First-principles data

As2Se3 (R-3m, rhombohedral), ε_biax = +3.6% in the (0001) plane by HSE06+D3 -> theoretical smallest direct gap 0.609 eV, energy relative to the unstrained cell 22.71 meV/atom, mean in-plane stress, positive in tension 4.269 GPa; vs measured: unstrained As2Se3 (phase not stated): smallest direct gap 2.2 eV (single crystal, optical absorption and photoconduction)
RuCo2NiSi8 (P4/mmm) by rSCAN (remark: doubtful: it includes the strain energy of another functional's geometry) -> energy of formation -0.36 eV/atom
tetragonal S2Si by r2SCANh -> theoretical band gap 4.17 eV
Ga2In3P3Sb2 (R3m, rhombohedral) by r2SCAN meta-GGA -> theoretical band gap 0.00 eV
Hf2S3Se3V (P3m1, trigonal) by PBEsol+SOC -> theoretical band gap 0.00 eV
Ag3FS (R3, rhombohedral) by GGA-PBEsol -> lowest optical phonon at the zone centre (negative if imaginary) 54.83 cm⁻¹
BInTi3 (Pm-3m, cubic) by GGA-PBEsol -> energy of formation -0.43 eV/atom
NiAu (P4/nmm), at 4 GPa by r2SCAN+rVV10 -> volume 13.6 Å³/atom
GeIn2N4Zn (I-42m, tetragonal) by HSE06 hybrid DFT -> theoretical smallest direct gap 1.538 eV
AuF4Sc (P4/mmm, tetragonal) by GGA-PBEsol (remark: doubtful) -> hole mass (harmonic mean over directions) 3.842 m_e
KC (Immm) by HSE06 hybrid DFT -> theoretical band gap 4.55 eV
AgAuBr6 (P312, trigonal) by DFT-LDA -> shear modulus (Hill average) 8.70 GPa, Young's modulus (Hill average) 24.59 GPa, elastic constant C11 57.83 GPa, elastic constant C12 43.79 GPa, elastic constant C13 40.71 GPa, elastic constant C33 59.25 GPa
Pd5Ta (Cmmm, orthorhombic), ε_biax = +0.8% in the (010) plane by r2SCAN meta-GGA -> volume 15.3 Å³/atom
AlGaMn4 (Cmmm, orthorhombic) by PBEsol+DMFT -> largest lasting moment of a d shell in the paramagnet 0.434 μB, largest instantaneous moment of a d shell 2.040 μB, mass enhancement of the quasiparticles 1.548
Nb3Si2 (P4/mbm, tetragonal) by HSE06 hybrid DFT -> theoretical band gap 0.00 eV
PtRh (P4/nmm, tetragonal) by HSE06 hybrid DFT -> density of states within about 0.2 eV of the Fermi level 0.978 states/eV per atom, mean Fermi velocity 5.054 10⁵ m/s
B2Co2La (I4/mmm, tetragonal), external pressure of 6 GPa by r2SCAN meta-GGA -> resistivity times mean free path, ρλ (along c) 11.13 10⁻¹⁶ Ω m²
CaFePtSi2 (I-4m2, tetragonal) by r2SCAN meta-GGA -> density of states within about 0.2 eV of the Fermi level 0.365 states/eV per atom
Pt2SrZn3 (P6/mmm, hexagonal) by GGA-PBEsol -> lowest optical phonon at the zone centre (negative if imaginary) 85.56 cm⁻¹, resistivity from phonons at 300 K (in the basal plane) 17.70 μΩ cm, resistivity from phonons at 300 K (along c) 5.926 μΩ cm, electron-phonon coupling constant λ 0.374, electrons' mean free path at 300 K 10.61 nm
In5YZn (P4/mmm, tetragonal) by PET-OMAD-S (machine-learned potential) -> energy of formation -0.22 eV/atom
GaAl4N2P3 (I-4m2), +0.8% biaxial strain in the (001) plane by HISS+SOC -> volume 15.6 Å³/atom
BiLaLi2S3Se (Pm, monoclinic) by DFT-LDA -> energy of mixing from Li2LaBiSe4 and Li2LaBiS4 in the P2/m structure 9.026 meV/atom
Ca4HgO5 (I4/m) by TPSSh -> volume 14.0 Å³/atom
B2Bi5Ga2In (R3m, rhombohedral), in the unit cell of InGa2B2Sb5 by r2SCAN meta-GGA -> lowest optical phonon at the zone centre (negative if imaginary) 12.85 cm⁻¹